Relaxed structures from a DFT study of the gas-phase oxidative addition Mo(CO)5 + H2S → MoH(SH)(CO)5

They can include metastable forms and fragments. Learned potentials proposed many of the starting structures.

A free molecule (5 C, 2 H, 1 Mo, 5 O and 1 S atoms, singlet), relaxed in ωB97X-D3(BJ):
14
pbc="F F F"
Mo -0.046 0.136 -0.036
C 0.427 1.175 -1.662
O 0.704 1.771 -2.603
C 1.479 0.349 1.364
O 2.294 0.434 2.149
C 1.22 -1.305 -0.845
O 1.903 -2.122 -1.238
C -1.428 1.247 1.064
O -2.182 1.826 1.682
C -1.723 -0.416 -1.152
O -2.65 -0.738 -1.721
H 0.459 1.766 -0.06
S -0.81 -1.764 1.379
H 0.354 -2.359 1.681

The reactants' complex (5 C, 2 H, 1 Mo, 5 O and 1 S atoms, singlet), relaxed in ωB97X-D3(BJ):
14
pbc="F F F"
Mo 0.208 -0.117 -0.007
C -0.358 -1.081 -1.727
O -0.643 -1.617 -2.695
C 0.282 -1.918 0.982
O 0.357 -2.922 1.521
C 0.151 1.676 -0.997
O 0.136 2.675 -1.554
C 2.106 -0.356 -0.539
O 3.204 -0.492 -0.848
C 0.841 0.845 1.69
O 1.224 1.381 2.625
S -2.227 0.123 0.712
H -2.356 1.357 1.229
H -2.924 0.445 -0.391
